At the r2SCAN+SOC level, Y2Ir3CoGa4 (P-4m2) shows a density of states within about 0.4 eV of the Fermi level of 0.496 states/eV per atom.
At the DFT-HSE06 level, a (100) slab of perovskite GeO3Zn (Pnma) (5.1 Å film) shows an ionization potential of 7.31 eV.
At the SOGGA level, LiNbO2 (P63/mmc) shows a computed band gap of 1.64 eV.
According to DFT-HSE06, a (010) slab of Fe2Nb2O7 (C2/m) (12.1 Å film) (remark: doubtful: this k-mesh is coarse for a metal) has an electron affinity of 3.47 eV.
At the HSE06+D3 level, a 2D sheet of Nb2O11W2 (R-3m) (2 layers) shows a computed smallest direct gap of 3.805 eV.
At the DFT-PBEsol level, a (010) slab of Hg3STe2 (Cmc21) (3.8 Å film) shows an electron affinity of 4.16 eV.
According to DFT-r2SCAN, a film, in (001) orientation, of Co2Ni (about 10 Å thick ({100} on the underlying cubic axes), with Fe for the outermost Co) has a magnetic moment of 1.60 μB/atom.
At the DFT-PBEsol level, a (100) slab of Ba2HfS2Se2 (I4/mmm) (12.3 Å film) shows a computed smallest direct gap of 0.917 eV.
According to PBEsol+DMFT, Mo substituting for Al in chalcopyrite CuAlS2 (I-42d) (1 in 8) has a largest lasting moment of a d shell in the paramagnet of 0.999 μB and a largest instantaneous moment of a d shell of 1.730 μB.
According to DFT-HSE06, a neutral Rh-on-Ti antisite in TiIrRhGa (I-4m2) (32-atom cell, from the pure elements) (remark: doubtful: it includes the strain energy of another functional's geometry) has a formation energy of 2.43 eV.
According to DFT-PBEsol, neutral Ni on the Fe site (NiFe) (next to 4 Co and 4 Ni) in Co3Fe4Ni (Pmmm) (32-atom cell) has a density of states within about 0.4 eV of the Fermi level of 0.932 states/eV per atom, a spin polarisation near the Fermi level of -65.67 %, a net spin moment of the cell of 64.66 μB and a largest spin moment on one atom of 2.766 μB.
According to DFT-HSE06, a (10-10) film of MgSc3In2 (about 9 Å thick ({211} on the underlying cubic axes), with Ga for the outermost In) has a computed band gap of 0.00 eV.
Experimentally, undoped InSe (γ, R3m) has a band gap of 1.25 eV (single crystal, 298 K, PL peak energy, exfoliated multilayer flake about 20 nm thick, photoluminescence). At the HSE06+D3(BJ) level, a Na-on-Se substitution (NaSe) (site 2 of 2) in 3R-InSe (1 in 14) shows a computed widest gap near the Fermi level of 1.273 eV and a computed gap between filled and empty levels of 0.000 eV.
According to DFT-r2SCAN, a (100) slab of O3TiW (C2/m) (10.4 Å film) has a work function of 4.03 eV.
Measurements on Se2Ta (α) find a density of 8.6 g/cm³. At the r2SCAN+D3(BJ) level, Se2Ta (Cmcm) shows a lattice constant a of 3.449 Å, a lattice constant b of 5.978 Å, a lattice constant c of 12.97 Å, a density of 8.421 g/cm³, a mean distance to the nearest neighbour of 2.593 Å and a mean distance from Ta to its 6 nearest neighbours of 2.593 Å.
At the DFT-PBEsol level, a neutral N-site vacancy (VN) (next to 3 Mo and 3 Nb) in CrMoN4Nb2 (Pm) (32-atom cell) shows a density of states within about 0.4 eV of the Fermi level of 0.434 states/eV per atom, a spin polarisation near the Fermi level of 1.92 %, a net spin moment of the cell of 0.218 μB and a largest spin moment on one atom of 1.727 μB.
According to PBE0-1/3+SOC, Ba5O2S4Sr (C2/m) has a computed band gap of 4.34 eV.
At the DFT-r2SCAN level, a (10-10) slab of NTi2Zn (P63/mmc) (12.9 Å film) shows a work function of 3.95 eV.
According to DFT-PBEsol, a S-on-As substitution (SAs) (site 3 of 4) in Al2As2InSb (P3m1) (1 in 12) has a substitution energy of 0.08 eV.
According to DFT-HSE06, a neutral Ir-site vacancy (VIr) in IrNbNi4 (F-43m) (24-atom cell, from the pure elements) (remark: doubtful: it includes the strain energy of another functional's geometry) has a formation energy of 2.69 eV.
At the PBEsol+D3(BJ)-ATM level, a N-on-O substitution (NO) (next to 2 Sc and 1 W) in BiO8Sc2W (Cmmm) (1 in 16) shows a substitution energy of 4.90 eV.
At the DFT (LDA) level, Sn substituting for Al (next to 1 As and 3 P) in In2Al3P2As3 (Cm) (1 in 15) shows a computed widest gap near the Fermi level of 0.831 eV and a computed gap between filled and empty levels of 0.000 eV.
At the vdW-DF2 level, NbPtS8Sn2 (P2/m) shows a density of states within about 0.4 eV of the Fermi level of 0.321 states/eV per atom.
At the PET-MAD-S 1.6 (machine-learned potential) level, SrPb3Ba2B2N6 (I4mm) shows a formation energy of -0.53 eV/atom.